DFT results

With r2SCAN+rVV10, we obtain for rhombohedral BaTiO3(11-20)/tetragonal GeO2(110) a work of separation of 0.725 J/m², a shortest distance across of 1.79 Å and an interface dipole of -1.75 eV.
With r2SCAN+rVV10, we obtain for Pna21 ZnSiN2(010) on P-3m1 SrMg2N2(10-11) a work of separation of 1.75 J/m², a shortest distance across of 1.78 Å and an interface dipole of 3.24 eV.